## zinc-blende CdS (F-43m), -1.5% uniaxial strain along [111]
HSE06 results
computed bandgap: 2.09 eV
experiment: unstrained CdS (sphalerite, F-43m): band gap = 2.42 eV (298 K)

## rhombohedral Hg3Zn2S5 (R3m), on the lattice of Hg3Zn2Se5
HSE06 results
computed bandgap: 0.76 eV

## rhombohedral BaPdAgGa (R3m)
LDA results
computed bandgap: 0.00 eV

## tetragonal Tl2CdZnF6 (P4/mmm), -1.2% biaxial strain in the (001) plane
DD-RSH-CAM+SOC results
computed bandgap: 6.44 eV

## CoNiGeSi3 (R3m)
HSE06 results
computed bandgap: 0.00 eV

## tetragonal MgZnS2 (I-42d), at 1 GPa
HSE06 results
computed bandgap: 4.01 eV

## orthorhombic Ca2TaNO3 (Cmcm), on the lattice of Sr2TaNO3
WC results
computed bandgap: 0.87 eV

## monoclinic AgHg2InSe3S (Cm)
PBEsol results
computed bandgap: 0.00 eV

## tetragonal Pt3RhCu2Al6 (I4mm), +2% biaxial strain in the (001) plane
PBEsol results
computed bandgap: 0.00 eV

## AsNS2F6 (C2/m), at 1 GPa
r2SCAN+rVV10 results
computed bandgap: 2.52 eV

## monoclinic Cs2WO2F4 (C2/m)
HSE06 results
computed bandgap: 4.14 eV

## monoclinic La3P2Se (C2/m)
HSEsol+SOC results
computed bandgap: 0.00 eV